Calculated properties

With r2SCAN+U, we obtain for BiNiUO₆ (space group P3̄, #147) a computed Eg (direct) of 1.08 eV and a bandgap calculated with spin–orbit coupling (SOC) of 0.68 eV.

Calculations on Mn2VO3(PO4) (space group Cm) with r2SCAN+U yield a bulk modulus B0 of 94 GPa.